compound  symmetry  system  functional  remark  result
Cd3Hg2Te5  Imm2  (100) surface, 6.9 Å film  DFT (r2SCAN)  -  ionization potential 5.31 eV
zircon-type VYbO₄(1 1 0) slab  -  film 9.9 angstroms in thickness  DFT (PBEsol)  doubtful  magnetic moment 0.17 Bohr magnetons per atom
Zr3Zn3N  Fd-3m  Ga substituting for Zn (12-fold site), 1 in 12  r2SCAN+rVV10  -  substitution energy E_sub -0.51 eV
Ga₄AgIr₃Sr₂  P4̄m2, no. 115  neutral V_Ir center (4-fold site), simulation box of 30 atoms  DFT (r2SCAN)  -  N(E) within ~0.4 eV of EF 0.486 states/eV per atom
In₂MnS₂Se₂  Cm, no. 8  Fe_Mn center, 1 out of 4  DFT (PBEsol)  -  cell parameter a 6.882 Å; b-axis length 4.046 Å; cell parameter along the c axis 12.06 Å; average bond length at the dopant site (5 nearest neighbors) 2.416 Å; ΔV_atom/V_atom -0.524 %
AlCo₂U₂  P4/mbm, no. 127  Mn_Co center, 1 out of 12  DFT (PBEsol)  -  substitution energy E_sub 0.10 eV
Pd4NiPt4  I4/mmm  -  EAM (force field)  -  V/N 14.3 A^3/atom
Al₅PdCo₄(1 0 1) slab  P4/mmm, no. 123  film 11.0 angstroms in thickness  DFT (PBEsol)  -  average nearest-neighbor distance ⟨dNN⟩ 2.437 Å; film thickness measured between the outermost atomic centers 10.36 Å; minimum atomic pair distance r_min 2.377 Å